Simulation summary

6R-tantalum disulphide
functional: HISS
calculated E_gap: 0.00 eV

SrZn2Bi2 (I4/mmm)
functional: PET-OMat-S (machine-learned potential)
formation energy per atom: -0.29 eV per atom

CrHfC2 (I41/amd)
functional: HSE06 hybrid DFT
remark: doubtful: it includes the strain energy of another functional's geometry
formation energy per atom: -0.17 eV per atom

TiIrRhZn (F-43m)
functional: PBEsol+DMFT
maximum long-time d-shell magnetic moment in the paramagnetic phase: 0.008 μB
largest equal-time local magnetic moment of any d shell: 1.537 μB
quasiparticle mass enhancement factor m*/m_b: 1.088

RhGe (rhodium monogermanide) (Pnma)
functional: HISS
N(E) within ~0.4 eV of E_F: 0.348 states/eV per atom

ordered Ba0.5Sr0.5O (P-6m2), 3:3 superlattice
functional: rigid-ion Morse (force field)
bulk modulus B: 63 GPa

CoPdMn2 (R-3m)
functional: r2SCAN meta-GGA
remark: doubtful
V/N: 14.0 A^3/atom

Ir2CoNi (I-4m2)
functional: r²SCAN+rVV10
V/N: 12.2 A^3/atom

Ta8MnFeP2 (P4/m), 2:2 superlattice
functional: MS0
magnetization M: 0.14 μB/atom

RbCu2Cl2I (P21/m)
functional: SevenNet-l3i5 (machine-learned potential)
remark: doubtful: it relaxed to a cell whose proportions differ from the given one's by over 8%
Voigt–Reuss–Hill shear modulus: 3.45 GPa
isotropic Young's modulus in the Voigt–Reuss–Hill (VRH) scheme: 9.45 GPa
highest zone-center phonon frequency of the computed cell: 219.4 cm-1
Poisson's ratio ν_H in the Hill approximation: 0.370
aggregate compressional wave velocity V_P: 2.065 km s⁻¹
transverse wave speed c_T in a polycrystalline solid: 0.937 km s⁻¹

TiSnSe4 (C2/m)
functional: r²SCAN+D3(BJ)
V/N: 24.2 A^3/atom

TaVIr2 (P4/mmm), 1 + 1 superlattice
functional: vdW-DF-C09
N(E) within ~0.4 eV of E_F: 0.842 states/eV per atom

Hg5ZnS2Te4 (P3m1)
functional: SevenNet-0 (machine-learned potential)
V/N: 32.3 A^3/atom

Hf2Ti2Te3Se3 (Pm), 1 + 1 superlattice
functional: DFT (PBEsol)
density ρ: 7.798 g/cm³
⟨d_NN⟩: 2.637 Å
unit-cell edge length a: 6.620 Å
b: 3.680 Å
c-axis length: 9.755 Å
conventional unit-cell parameter β: 106.1 degrees

KCuC2 (P4/mmm)
functional: DFT (PBEsol)
formation energy per atom: 0.36 eV per atom

Ba2Cu2AsSb (Pmma)
functional: DFT (PBEsol)
calculated E_gap: 0.00 eV